HSE gives NaBaGeTaO6 (#216) a volume of 11.9 Å³ per atom.
r2SCAN+U predicts that Ni3PtO8 (P4332) has a volume of 10.9 Å³ per atom.
r2SCAN+U gives Ag3Ru2Sb(SO4)6 (#1) a volume of 13.2 Å³ per atom.
r²SCAN gives LiV7O16 (#11) a volume of 11.3 Å³ per atom.
r2SCAN+rVV10 gives EuPb2Bi (#123) a volume of 29.9 Å³ per atom.
r2SCAN+rVV10 predicts that Ba2Ta2O7 (I4/mmm) has a volume of 15.4 Å³ per atom.
r2SCAN+rVV10 gives KBiO3 (P6322) a volume of 16.9 Å³ per atom.
r2SCAN+rVV10 predicts that ZnBe3Te4 (#215) has a volume of 23.8 Å³ per atom.